SrBaNI [P-3m1] was studied in TM (remark: doubtful), where its orientationally averaged effective hole mass (harmonic average) equals 3.917 m_e.
trigonal Br1 H3 Sr2 [#164] was studied in DFT (PBEsol), where its orientationally averaged effective hole mass (harmonic average) equals 0.277 m_e, its arithmetic mean of the Voigt and Reuss shear moduli equals 24.77 GPa, its E_VRH equals 61.32 GPa, its second-order elastic constant C11 equals 79.71 GPa, its second-order elastic constant C12 equals 27.42 GPa and its second-order elastic constant C13 equals 18.09 GPa.
Within DFT (PBEsol), Li2GaAlO4 [I-4] (remark: doubtful) is found to have an orientationally averaged effective hole mass (harmonic average) of 3.283 m_e.
Within r2SCAN+D3(BJ)-ATM, trigonal lithium indium ruthenium hydride (LiInRuH6) [#149] (remark: doubtful) is found to have an orientationally averaged effective hole mass (harmonic average) of 4.410 m_e.
tetragonal cesium sodium magnesium phosphide (CsNaMg2P2) [#99] was studied in LDA+SOC, where its orientationally averaged effective hole mass (harmonic average) equals 0.675 m_e.
Within DFT (r2SCAN), trigonal titanium tin oxide (Ti2SnO6) [#162] is found to have an orientationally averaged effective hole mass (harmonic average) of 1.366 m_e.
Si3GeSn2 [I-4m2] was studied in GLLB-SC, where its orientationally averaged effective hole mass (harmonic average) equals 0.117 m_e.
Within DFT (PBEsol), tetragonal Bi1 Ca4 I1 Te2 [#139] is found to have an orientationally averaged effective hole mass (harmonic average) of 0.361 m_e, an arithmetic mean of the Voigt and Reuss shear moduli of 21.78 GPa, an E_VRH of 54.13 GPa, a second-order elastic constant C11 of 86.87 GPa and a second-order elastic constant C12 of 12.26 GPa.
Within HLE17, tetragonal C5 Pb1 Si4 [#82] is found to have an orientationally averaged effective hole mass (harmonic average) of 1.117 m_e.
Within DFT (PBEsol), La3Tl3SeS2Te3 [Cm] is found to have an orientationally averaged effective hole mass (harmonic average) of 0.310 m_e, an arithmetic mean of the Voigt and Reuss shear moduli of 17.89 GPa, an E_VRH of 45.65 GPa, a frequency of the highest optical mode at Γ in the computed cell of 209.3 1/cm, an enthalpy of mixing ΔH_mix from the R3m end members LaTlSeTe and LaTlSTe of 0.311 meV per atom and a ν (Hill average) of 0.276.
Within hybrid DFT (HSE06), monoclinic Li2 Mg1 Se3 Sn1 Te1 [#8] (remark: doubtful) is found to have an orientationally averaged effective hole mass (harmonic average) of 0.847 m_e.
Within DFT (r2SCAN), tetragonal cesium calcium arsenide (CsCaAs) [#129] (remark: doubtful) is found to have an orientationally averaged effective hole mass (harmonic average) of 1.283 m_e.